DFT results

Q: What does r2SCAN meta-GGA give for the (210) surface plane of ZrCuSi (zirconium copper silicide) (Pnma)?
A: The surface energy is 1.81 J/m2.

Task: estimate the r²SCAN+rVV10 result for the (211) surface plane of SnInAgSe2S2 (Imma).
Answer: surface energy 0.53 J/m2